a-InGaZnO4 cooled at a rate of 270 × 10¹² K/s, O atom (bonded to 4 Zn; 3.56 Å from the defect) at interstitial H (charge +1; as a hydroxyl; nearest metals Ga at 2.5 Å, Ga at 2.6 Å, Ga at 2.7 Å, In at 2.8 Å and Zn at 2.8 Å) by HSE06 on r2SCAN geometries (remark: such values missed their lab check; a learned potential made the glass) → quadrupole coupling C_Q of ¹⁷O -0.81 MHz
h-BN (P63/mmc), vacancy of N, at the measured lattice, charge +1 by DFT (r2SCAN) (remark: such values missed their lab check) → initial-state N 1s binding-energy shift from the perfect crystal (mean over 3 atoms 2.4 Å from the defect's centre) 1.41 eV, initial-state N 1s binding-energy shift from the perfect crystal (mean over 3 atoms 2.5 Å from the defect's centre) 1.40 eV, initial-state N 1s binding-energy shift from the perfect crystal (mean over 2 atoms 3.6 Å from the defect's centre) 0.56 eV